compound	space group	functional	remark	highest phonon wavenumber at q = 0 (without LO–TO splitting) [1/cm]
Ga3Al3NP5	No. 25	GFN1-xTB (tight binding)	without LO-TO splitting	426
CaZn2N2	No. 164	GGA-PBE	without LO-TO splitting	441